Computed values

Task: estimate the DFT-PBEsol result for cubic GaCo4Ti [F-43m, #216].
Answer: calculated energy gap 0.0 eV